Simulation summary

SrAl2O4 [P21/m]; SevenNet-0 (machine-learned potential) (remark: without LO-TO splitting); top zone-centre optical mode: 654 cm^-1
cobalt monogermanide [Pnma], under biaxial strain of -3% in the (010) plane; r²SCAN (remark: without LO-TO splitting); top zone-centre optical mode: 311 cm^-1
In4GeP2S [I-42m]; r²SCAN (remark: without LO-TO splitting); top zone-centre optical mode: 316 cm^-1
Co2NiGe2 [R3m]; r²SCAN (remark: without LO-TO splitting); top zone-centre optical mode: 280 cm^-1